Calculated properties

When a surface Al atom (bonded to 4 O, and to Cl of the adsorbate; 1.0 Å below the adsorbate-free surface's top heavy atom) beside intact adsorbed HfCl4 on clean a-Al2O3 slab (surface coverage 0.90 nm⁻²) is calculated with PBEsol ΔSCF on r²SCAN+rVV10 geometries (remark: its lab check passed, but had no case like this; one small patch, and a learned potential made the glass; its calibration, in a metal, may not carry over; at best metastable, as a reacted form is lower), the Al 2p3/2 core-electron binding energy (CEBE) from the adsorbate-free substrate's vacuum level on a scale anchored to one measured line is 80.28 eV.